With transition-state theory on RPBE//r²SCAN+rVV10, we obtain for the etch step PF3(g) → F (on 1 Si) + PF2 (on 1 Ge) (PF3 breaking its P-F bond) on bare Si₀.₅Ge₀.₅(100) surface, buckled-dimer p(2×2) phase (lateral cell size: 1.22 nm²) (remark: not checked against measurements; a higher saddle may lie on the way; one random arrangement of the alloy) a log₁₀[r(1 Torr, 25 °C)/s⁻¹] for reaction from the gas phase (r per free site) of -7.2, a log₁₀[r(1 Torr, 250 °C)/s⁻¹] for reaction from the gas phase (r per free site) of -3.5, a log₁₀[r(1 Torr, 600 °C)/s⁻¹] for reaction from the gas phase (r per free site) of -1.3 and a log10 of the rate constant in s⁻¹ for reaction from the adsorbed state at 25 °C of 2.5.